{"formula": "tetragonal Cs3SeO4F", "sg": "I4/mcm", "xc": "vdW-DF-cx", "volume [Å³/atom]": 21.4}
{"formula": "orthorhombic CaIrPb2", "sg": "Cmcm", "case": "(001) in-plane biaxial strain of +2%", "xc": "PET-OMAD-S (machine-learned potential)", "volume [Å³/atom]": 24.1}
{"formula": "orthorhombic ZrTa3Si2", "sg": "Fmm2", "xc": "r2SCAN meta-GGA", "volume [Å³/atom]": 16.7}
{"formula": "orthorhombic MgPt2", "sg": "Pnma", "xc": "PET-OMat-S (machine-learned potential)", "volume [Å³/atom]": 15.7}
{"formula": "Ru6SiSb", "sg": "P4/mmm", "xc": "DFT (PBEsol)", "volume [Å³/atom]": 14.0}
{"formula": "orthorhombic LiSb3O4Br2", "sg": "Amm2", "xc": "r²SCAN+D4", "formation energy [eV/atom]": -1.47}
{"formula": "In2BSbAs2", "sg": "Imm2", "case": "+1% uniaxial strain along [100], other dimensions held", "xc": "DFT (PBEsol)", "density of states within about 0.2 eV of the Fermi level [states/eV per atom]": 0.152, "energy relative to the unstrained cell [meV/atom]": 0.597, "uniaxial stress, positive in tension [GPa]": 0.906}
{"formula": "monoclinic Ti5Co2", "sg": "C2/c", "case": "ε_[010] = -1%, uniaxial", "xc": "r2SCAN meta-GGA", "lattice constant a [Å]": 13.71, "lattice constant b [Å]": 5.522, "lattice constant c [Å]": 5.645, "density [g/cm³]": 5.561, "mean distance to the nearest neighbour [Å]": 2.328, "shortest distance from Co to its first shell of neighbours [Å]": 2.301}
{"formula": "trigonal HfNbSe3Te", "sg": "P3m1", "xc": "r²SCAN+rVV10", "density of states within about 0.2 eV of the Fermi level [states/eV per atom]": 0.456, "shear modulus (Hill average) [GPa]": 25.76, "Young's modulus (Hill average) [GPa]": 62.47, "elastic constant C11 [GPa]": 122.1, "elastic constant C12 [GPa]": 25.53, "elastic constant C13 [GPa]": 9.67}
{"formula": "monoclinic PdPtBi2O8", "sg": "P2/m", "case": "lattice parameters set to NiPtBi2O8 values", "xc": "optPBE-vdW", "remark": "doubtful: the average over energy may be far from the value at the Fermi level itself, and can even change the other way", "density of states within about 0.4 eV of the Fermi level [states/eV per atom]": 0.361}
{"formula": "tetragonal Hf2NbGe2", "sg": "P4/mbm", "xc": "r2SCAN meta-GGA", "volume [Å³/atom]": 18.0}
{"formula": "trigonal Co2Ga2Ge", "sg": "P-3m1", "case": "(0001) in-plane biaxial strain of +2%", "xc": "DFT (PBEsol)", "density of states within about 0.2 eV of the Fermi level [states/eV per atom]": 0.720, "energy relative to the unstrained cell [meV/atom]": 10.49, "mean in-plane stress, positive in tension [GPa]": 6.239}